First-principles data

r²SCAN+rVV10 run on 1T-stannic selenide (P-3m1, No. 164), atomically thin sheet, thickness of 4 layers finished: ionization potential = 6.2 eV